DFT results

A defect pair of an O monovacancy and N substituting for O (V_O–N_O) in hexagonal La2O3 (charge 0, spin 1/2, on the O site with 6 La at a mean 2.73 Å and the O site with 4 La at a mean 2.39 Å, about Cs symmetry, nucleus: La with 7 O at 2.35 to 2.75 Å, 3.82 Å from the atom with the most spin, mean of 2 alike) was studied in PBEsol on HSE06 geometries (remark: the isotropic part lacks core polarization), where its ¹³⁹La isotropic hyperfine coupling constant equals 14.1 MHz and its axial component T of the ¹³⁹La A-tensor (A∥ = a_iso + 2T) equals 0.17 MHz.